Simulation summary

When Ga$_4$Bi$_3$As (space group R3m) is calculated with HSE06, the calculated band gap is 0.00 eV.